Crystal	Symmetry	Case	Theory	Work function φ [eV]	measured
Hf3Ir2RhAl3	P-62m	(10-10) surface, 18.6 Å film	r2SCAN	4.19	-
hafnium(III) nitride (HfN)	P6_3/mmc	(10-10) slab, film thickness 5.4 Å	MS-B86bl	3.73	HfN (Fm-3m): work function 3.7 eV
Mg8Bi	I4/mmm	(100) slab, film thickness 14.6 Å	WC	2.91	-
Ti4Nb2Mo	P-1	(001) slab, film thickness 18.1 Å	r2SCAN	3.88	-
orthorhombic lanthanum titanium trioxide	Pnma	(100) slab, film thickness 5.6 Å	PBEsol	2.64	-
TiTe	P4/nmm	sheet, 3 layers	rVV10	3.91	-
La3Al2Sn2	Immm	(010) slab, film thickness 4.6 Å	PBEsol	3.21	-
FeNiZn2	P4/mmm	(110) surface, 3.7 Å film	PBEsol	4.47	-